First-principles data

Mg4La5Ca (P4/mmm) by DFT (r2SCAN) → mean Bader basin volume V_Bader of Ca 23.4 Å3, mean Bader basin volume V_Bader of La 36.7 Å3, mean Bader basin volume V_Bader of Mg 31.0 Å3
Rh9La3B2As (P-3m1) by DFT (r2SCAN) → σ_abs/V for a small spherical nanoparticle in water at λ = 400–700 nm 13 μm²/μm³, σ_abs/V for a small spherical nanoparticle in water at λ = 700–1350 nm 3.1 μm²/μm³
Ta3HfCa3N8 (R-3m) by DFT (r2SCAN) → orbital-resolved DOS at EF for Ca 3d (eV⁻¹ per Ca atom) 0.16, orbital-resolved DOS at EF for Hf 5d (eV⁻¹ per Hf atom) 0.072, orbital-resolved DOS at EF for Ta 5d (eV⁻¹ per Ta atom) 0.36, orbital-resolved DOS at EF for N 2p (eV⁻¹ per N atom) 0.057
CsCrTe2O8 (P-3) by r2SCAN shifted to the HSE06 gap → refractive index in the long-wavelength limit 1.78, electronic dielectric constant 3.16, index of refraction at 589 nm 1.82, birefringence in the long-wavelength limit 0.040, Δn(589 nm) 0.049, reciprocal dispersive power 28